First-principles data

Mn₂Pd₃Au₂ (C2/m, monoclinic)
functional: r2SCAN + SOC
magnetocrystalline anisotropy coefficient: 0.22 MJ/m³
E_MAE: 0.075 meV per magnetic atom

Co₂Ir₃Pt₂ (Cmmm, orthorhombic)
functional: r2SCAN + SOC
magnetocrystalline anisotropy coefficient: 2.64 MJ/m³
E_MAE: 0.80 meV per magnetic atom

Fe₅Co₆Rh (Cmmm, orthorhombic)
functional: r2SCAN + SOC
magnetocrystalline anisotropy coefficient: 0.11 MJ/m³
E_MAE: 0.0086 meV per magnetic atom

Hf2Fe3Ga4 (Fmmm)
functional: r2SCAN + SOC
magnetocrystalline anisotropy coefficient: 1.12 MJ/m³
E_MAE: 0.31 meV per magnetic atom
magnetic anisotropy field HK: 6.3 T
κ (magnetic hardness): 2.67
theoretical limit of the magnetic energy product (BH)_max: 39 kJ/m³

RaMn(CO₃)F₂ (P6₃/m, hexagonal)
functional: r2SCAN + SOC
magnetocrystalline anisotropy coefficient: 0.059 MJ/m³
E_MAE: 0.040 meV per magnetic atom

HfVAl₂ (P4/mmm, tetragonal)
functional: r2SCAN + SOC
magnetocrystalline anisotropy coefficient: -0.57 MJ/m³
E_MAE: -0.24 meV per magnetic atom

Ti₂CrAu (P4/mmm, tetragonal)
functional: r2SCAN + SOC
magnetocrystalline anisotropy coefficient: 2.56 MJ/m³
E_MAE: 0.99 meV per magnetic atom

WCo₂Rh (Amm2, orthorhombic)
functional: r2SCAN + SOC
magnetocrystalline anisotropy coefficient: 0.15 MJ/m³
E_MAE: 0.024 meV per magnetic atom

CrZrTi2S6 (R3)
functional: r2SCAN + SOC
magnetocrystalline anisotropy coefficient: -0.043 MJ/m³
E_MAE: -0.025 meV per magnetic atom

Sc₃Fe₇Cu₂ (R3̄m, rhombohedral)
functional: r2SCAN + SOC
magnetocrystalline anisotropy coefficient: -0.035 MJ/m³
E_MAE: -0.0054 meV per magnetic atom

C₁₄H₈Mn₂N₁₂W (P1̄, triclinic)
functional: r2SCAN + SOC
magnetocrystalline anisotropy coefficient: 0.034 MJ/m³
E_MAE: 0.051 meV per magnetic atom

CoNi4Zn (P4/mmm)
functional: r2SCAN + SOC
magnetocrystalline anisotropy coefficient: -0.21 MJ/m³
E_MAE: -0.028 meV per magnetic atom

FeRhF₆ (P3̄1c, trigonal)
functional: r2SCAN + SOC
magnetocrystalline anisotropy coefficient: 0.12 MJ/m³
E_MAE: 0.073 meV per magnetic atom
magnetic anisotropy field HK: 0.51 T
κ (magnetic hardness): 0.64
theoretical limit of the magnetic energy product (BH)_max: 75 kJ/m³

MnPd₅Al (P4/mmm, tetragonal)
functional: r2SCAN + SOC
magnetocrystalline anisotropy coefficient: -0.11 MJ/m³
E_MAE: -0.075 meV per magnetic atom

Fe2Pd8Si (C2/m)
functional: r2SCAN + SOC
magnetocrystalline anisotropy coefficient: 0.37 MJ/m³
E_MAE: 0.18 meV per magnetic atom

BaNi₆P₂ (P4/mmm, tetragonal)
functional: r2SCAN + SOC
magnetocrystalline anisotropy coefficient: -0.30 MJ/m³
E_MAE: -0.25 meV per magnetic atom

ZrNb₂Mn₃ (P4/mmm, tetragonal)
functional: r2SCAN + SOC
magnetocrystalline anisotropy coefficient: 0.55 MJ/m³
E_MAE: 0.11 meV per magnetic atom
magnetic anisotropy field HK: 2.4 T
κ (magnetic hardness): 1.44
theoretical limit of the magnetic energy product (BH)_max: 67 kJ/m³

TiNi₁₅Zn₄ (P4/mmm, tetragonal)
functional: r2SCAN + SOC
magnetocrystalline anisotropy coefficient: -0.053 MJ/m³
E_MAE: -0.0052 meV per magnetic atom

W₂FeB₂ (P4/mbm, tetragonal)
functional: r2SCAN + SOC
magnetocrystalline anisotropy coefficient: 1.47 MJ/m³
E_MAE: 0.48 meV per magnetic atom

CoRhGa₂ (P4/mmm, tetragonal)
functional: r2SCAN + SOC
magnetocrystalline anisotropy coefficient: 0.25 MJ/m³
E_MAE: 0.079 meV per magnetic atom

Fe₅Rh₆Zn (Immm, orthorhombic)
functional: r2SCAN + SOC
magnetocrystalline anisotropy coefficient: 0.19 MJ/m³
E_MAE: 0.038 meV per magnetic atom
magnetic anisotropy field HK: 0.29 T
theoretical limit of the magnetic energy product (BH)_max: 309 kJ/m³

Cr₂VS₄ (C2/m, monoclinic)
functional: r2SCAN + SOC
magnetocrystalline anisotropy coefficient: 0.039 MJ/m³
E_MAE: 0.0095 meV per magnetic atom

CrTiSe3 (P21/m)
functional: r2SCAN + SOC
magnetocrystalline anisotropy coefficient: 0.18 MJ/m³
E_MAE: 0.057 meV per magnetic atom
magnetic anisotropy field HK: 0.99 T
κ (magnetic hardness): 1.05
theoretical limit of the magnetic energy product (BH)_max: 40 kJ/m³

FeCoAlSi (F4̄3m, cubic)
functional: r2SCAN + SOC
magnetocrystalline anisotropy coefficient: 0.18 MJ/m³
E_MAE: 0.047 meV per magnetic atom